First-principles data

With PBEsol, we obtain for Ba₄BiCl₅ [Immm] an isotropic shear modulus μ (Hill approximation) of 11.69 GPa, an E_Hill of 30.55 GPa, a polycrystalline Poisson's ratio ν (Hill average) of 0.306, a longitudinal wave velocity of the polycrystalline aggregate of 3.155 km/s and a transverse elastic wave velocity in the polycrystal of 1.667 km/s.